the gas-phase dissociative electron attachment e⁻ + SnHEt3 → SnEt3⁻ + H by B2GP-PLYP-D3(BJ)//ωB97X-D3(BJ) (remark: not checked against measurements) -> thermochemical threshold at 0 K 1.53 eV
gas-phase dissociative ionization e⁻ + MoMeCl5 → MoMeCl4⁺ (rearranged) + Cl + 2 e⁻ by ωB97M-V//ωB97X-D3(BJ) (remark: not checked against measurements) -> thermochemical threshold at 0 K 9.05 eV
dissociation of SiF3(OAc)⁻ into SiF2(OAc)⁻ and F in the gas phase by ωB97M-V//ωB97X-D3(BJ) (remark: not checked against measurements) -> ΔE_diss(0 K) 4.71 eV
aqueous species In(C2O4)2(H2O)2⁻, distorted octahedral, singlet, ligand bound by 4 carboxyl O; ligand, in any protonation state: oxalate by B3LYP-D4/C-PCM with no outer waters -> d(O–H) of the most positively charged hydrogen 0.973 Å, vibrational zero-point energy 266.1 kJ/mol, CN of In 6
MoF5(a) + BH2(a) → MoF4(a) + BH2F(a) on a Mo(110) surface by rev-vdW-DF2 (remark: this method missed its lab check; the saddle is only one stage's, and another may be higher; DFT didn't follow the whole path) -> ΔE‡ from the separately adsorbed reactants 0.79 eV
the reaction BHOCH(CH2N(CH3)2)(CH3)* → BOCH(CH2N(CH3)2)(CH3)* + H* on Cu(111) by RPBE//rev-vdW-DF2 (remark: not checked against measurements) -> reaction energy for separately adsorbed reactants and products -0.03 eV
gaseous triaz, name: the neutral radical of the 1,3-diisopropyltriazenido ligand by binary-encounter-Bethe (BEB) theory on Hartree-Fock orbitals with an ωB97M-V threshold -> peak total electron-impact ionisation cross-section 20.4 Å²
Ni(111) with adsorbed NiI2 by RPBE//rev-vdW-DF2 (remark: the same calculation in rev-vdW-DF2 missed its lab check) -> adsorption energy E_ads (negative = bound) -2.50 eV, energy of formation from Ni(s), HI(g) and H2(g) -2.11 eV